Sr2CaMgCu4Sb4 (C2/m) (-0.5% biaxial strain in the (001) plane) was studied in r2SCAN, where its largest Mg–ligand distance in the first coordination shell equals 3.215 Å and its strain perpendicular to the (001) plane equals 0.291 %.
Within rVV10, In2PbCl2Br2 (C2/m) ((001) in-plane biaxial strain of +1.2%) is found to have a conduction-band effective mass of 0.48 mₑ.
C6H22Br4N2Sn (P-1) was studied in PET-MAD-S 1.6+D3(BJ) (machine-learned potential), where its formation energy equals -0.35 eV atom⁻¹.
barium strontium sulfide (BaSr3S4) (P4/mmm) was studied in r2SCAN, where its elastic stiffness c13 equals 18.42 GPa, its elastic stiffness c33 equals 112.8 GPa, its elastic stiffness c44 equals 24.59 GPa, its Hill-averaged Poisson ratio equals 0.236, its polycrystalline longitudinal sound velocity equals 4.951 km s⁻¹ and its transverse elastic wave velocity in the polycrystal equals 2.910 km s⁻¹.
intermetallic Cr2ZnGa (I4/mmm) was studied in PBEsol (remark: doubtful), where its ρ equals 7.649 g cm⁻³, its ⟨dNN⟩ equals 2.516 Å, its unit cell dimension a equals 3.754 Å, its unit-cell parameter c equals 14.73 Å and its Cr-site bond length averaged over the 12 nearest neighbours equals 2.600 Å.
intermetallic TaW2Mo13 (P4/mmm) was studied in r2SCAN+SOC, where its volume per atom equals 15.8 Å³/atom.
Within r2SCAN+D3(BJ), In4TeSe2S (P3m1) is found to have a directionally averaged hole effective mass (harmonic mean) of 0.281 mₑ.
Within r2SCAN+rVV10, Co3GaC (Pm-3m) (remark: doubtful: the average over energy may be far from the value at the Fermi level itself, and can even change the other way) is found to have an electronic density of states near the Fermi level (within about 0.2 eV) of 0.539 states/eV per atom.
intermetallic Rh6Pt (C2/m) was studied in PET-OMat-S (machine-learned potential) (remark: without LO-TO splitting), where its highest optical phonon frequency at Γ equals 205 cm⁻¹.
Within PBEsol, Sr2Cu2BiSb (P-4m2) is found to have a bulk modulus K of 50 GPa.
Within PBEsol, rock-salt CaO (Fm-3m) (+2.4% uniaxial strain along [110], other dimensions held) is found to have a calculated bandgap energy of 3.50 eV. As measured, unstrained CaO (Fm-3m) has a band gap of 6.9 eV (direct, from optical data).
RhFe7 (Fm-3m) was studied in LDA, where its magnetization M equals 2.11 Bohr magnetons per atom.
HfSnSe2Te2 (Pm) was studied in LDA, where its calculated bandgap energy equals 0.00 eV.
Cd5Zn2S6Se (R3m) (-3% uniaxial strain parallel to [0001]) was studied in HSE06, where its calculated bandgap energy equals 2.21 eV.
Within PBEsol, AuAs3O6 (P2/m) (remark: without LO-TO splitting) is found to have a highest optical phonon frequency at Γ of 630 cm⁻¹.
yttrium cobalt copper sulfide (Y4CoCuS2) (Amm2) was studied in SevenNet-0 (machine-learned potential), where its formation energy equals -1.12 eV atom⁻¹.
Sr2Zn4Ga3Sn (P-4m2) was studied in MN15-L, where its electronic density of states near the Fermi level (within about 0.2 eV) equals 0.353 states/eV per atom.
scandium gold vanadium oxide (ScAuV2O7) (C2) was studied in r2SCAN, where its volume per atom equals 13.7 Å³/atom.
Within PBEsol, AgSeO2F (P2_1/m) is found to have a volume per atom of 15.5 Å³/atom.
Ge2H8NO2P (P2_1/c) was studied in rVV10 (remark: doubtful: it relaxed to a cell whose proportions differ from the given one's by over 8%), where its conduction-band effective mass equals 1.01 mₑ.
Within r2SCAN, indium antimonide (In2Sb7) (P-31m) is found to have a volume per atom of 32.1 Å³/atom.
Within PBEsol, Ti2Co3Ni2Al3 (P4mm) (at 2 GPa) is found to have a R at 589 nm of 49.87 %, a n at 589 nm of 3.153, a k at 589 nm of 2.813, a n at 193 nm of 1.535 and a k at 193 nm of 2.280.
Within r2SCAN, intermetallic Mn8V3CrIr4 (Pm-3m) (keeping the Ti8V3CrIr4 lattice) (remark: doubtful) is found to have a ⟨dNN⟩ of 2.663 Å and a Mn-site bond length averaged over the 8 nearest neighbours of 2.685 Å.
BaHfP2O8 (P-3m1) was studied in LMBJ, where its calculated smallest direct gap equals 6.572 eV.